Calculated properties

Formula, Space group, Functional, Result
HfCr4Al, F-43m, r2SCAN, Curie–Weiss θ -3070 K
tetragonal Ca₂Pd₃Ga₄Al, P4̄m2, r2SCAN, calculated electronic band gap 0.00 eV
Mg2Ag3Zn2, C2/m, r2SCAN, wavelength of the reflectance dip 640 nm; reflectance at the local minimum of the reflection spectrum 65 %
tetragonal Ti₂RhCu, I4/mmm, r2SCAN, C_abs/V of a small sphere in water (400–700 nm) 16 μm²/μm³; C_abs/V of a small sphere in water (700–1350 nm) 5.1 μm²/μm³